First-principles data

transition-state theory on r2SCAN+rVV10 gives tricarbonyl(trimethylenemethane)ruthenium adsorbed on a full inhibitor layer of acetic acid (bound by AcOH + NH2* → C2H3O2* + NH3; 4.3 per nm²) on NH2/NH-terminated amorphous Si3N4 (4.3 NH2/nm², 4.3 NH/nm²) (10 Pa gas pressure, 1.16 nm² cell) (remark: not checked against measurements; one patch of a glass that a learned potential made; the slab has a lower form; with estimated vibrations) a log10(equilibrium coverage) of the molecularly adsorbed species at 250 °C, as a fraction of sites and with reactions neglected of -8.2.
transition-state theory on optB88-vdW//r2SCAN+rVV10 gives MoCl5 adsorbed on a full inhibitor layer of isopropanol (bound by iPrOH → C3H7O* + ½ H2; 4.0 per nm²) on bare (110) face of tungsten (10 Pa gas pressure, 1.48 nm² cell) (remark: not checked against measurements; the inhibitors move aside, over an unknown barrier; with estimated vibrations) a log10(equilibrium coverage) of the molecularly adsorbed species at 400 °C, as a fraction of sites and with reactions neglected of 0.0.
transition-state theory on HSE06-D3(BJ)//r2SCAN+rVV10 gives MoO2Cl2 adsorbed on a full inhibitor layer of butyl(dimethylamino)dimethylsilane (bound by SiMe2(nBu)(NMe2) + H* → SiC6H15* + C2H7N; 2.1 per nm²) on amorphous SiO2 with 4.1 OH/nm² (10 Pa gas pressure, 1.45 nm² cell) (remark: not checked against measurements; one patch of a glass that a learned potential made; the slab has a lower form; with estimated vibrations) a log10(equilibrium coverage) of the molecularly adsorbed species at 400 °C, as a fraction of sites and with reactions neglected of -8.2.
transition-state theory on rev-vdW-DF2//r2SCAN+rVV10 predicts that tricarbonyl(1,3-cyclohexadiene)ruthenium adsorbed on a full inhibitor layer of bis(dimethylamino)dimethylsilane (bound by SiMe2(NMe2)2 → SiC6H17N2* + ½ H2; 1.9 per nm²), less one molecule per cell, on bare (0001) face of ruthenium (10 Pa gas pressure, 1.57 nm² cell) (remark: not checked against measurements; with estimated vibrations) has a log10(equilibrium coverage) of the molecularly adsorbed species at 250 °C, as a fraction of sites and with reactions neglected of 0.0.
transition-state theory on rev-vdW-DF2//r2SCAN+rVV10 predicts that MoCl5 adsorbed on a full inhibitor layer of methanethiol (bound by MeSH → CH3S* + ½ H2; 6.2 per nm²) on pristine TiN(100) (10 Pa gas pressure, 1.78 nm² cell) (remark: not checked against measurements; it binds more strongly between the inhibitors; its electronic state is in doubt; the adsorbed precursor is ionized, so this holds only at about one per cell; with estimated vibrations) has a log10(equilibrium coverage) of the molecularly adsorbed species at 400 °C, as a fraction of sites and with reactions neglected of -5.3.
transition-state theory on optB88-vdW//r2SCAN+rVV10 predicts that (cyclopentadienyl)tris(dimethylamido)hafnium adsorbed on a full inhibitor layer of bis(dimethylamino)dimethylsilane (bound by SiMe2(NMe2)2 + H* → SiC4H12N* + C2H7N; 1.7 per nm²), less one molecule per cell, on amorphous HfO2 with 6.7 OH/nm² (10 Pa gas pressure, 1.19 nm² cell) (remark: not checked against measurements; one patch of a glass that a learned potential made; with estimated vibrations) has a log10(equilibrium coverage) of the molecularly adsorbed species at 250 °C, as a fraction of sites and with reactions neglected of -0.1.
transition-state theory on HSE06-D3(BJ)//r2SCAN+rVV10 predicts that tricarbonyl(trimethylenemethane)ruthenium adsorbed on a full inhibitor layer of butanethiol (bound by BuSH + OH* → C4H9S* + H2O; 3.0 per nm²), less one molecule per cell, on hydroxylated m-ZrO2(-111) with 4.5 × 10¹⁴ bridging OH/cm² (10 Pa gas pressure, 1.33 nm² cell) (remark: not checked against measurements; with estimated vibrations) has a log10(equilibrium coverage) of the molecularly adsorbed species at 250 °C, as a fraction of sites and with reactions neglected of -4.2.
transition-state theory on HSE06-D3(BJ)//r2SCAN+rVV10 predicts that Mo(CO)6 adsorbed on a full inhibitor layer of benzenethiol (bound by PhSH + OH* → C6H5S* + H2O; 2.7 per nm²) on amorphous Al2O3 with 7.2 OH per nm² (1.11 nm² cell, gas at 10 Pa) (remark: not checked against measurements; one patch of a glass that a learned potential made; the slab has a lower form; with estimated vibrations) has a log10(equilibrium coverage) of the molecularly adsorbed species at 250 °C, as a fraction of sites and with reactions neglected of -4.1.
transition-state theory on rev-vdW-DF2//r2SCAN+rVV10 predicts that HfCl4 adsorbed on a full inhibitor layer of 2,2,6,6-tetramethyl-3,5-heptanedione (enol) (bound by Hthd → C11H19O2* + ½ H2; 1.3 per nm²) on bare (111) face of copper (10 Pa gas pressure, 1.48 nm² cell) (remark: not checked against measurements; the inhibitors move aside, over an unknown barrier; with estimated vibrations) has a log10(equilibrium coverage) of the molecularly adsorbed species at 250 °C, as a fraction of sites and with reactions neglected of -8.8.
transition-state theory on rev-vdW-DF2//r2SCAN+rVV10 gives HfCl4 adsorbed on a full inhibitor layer of acetylacetone (enol) (bound by Hacac → C5H7O2* + ½ H2; 3.3 per nm²) on bare Mo(110) (1.54 nm² cell, gas at 10 Pa) (remark: not checked against measurements; with estimated vibrations) a log10(equilibrium coverage) of the molecularly adsorbed species at 250 °C, as a fraction of sites and with reactions neglected of -9.5.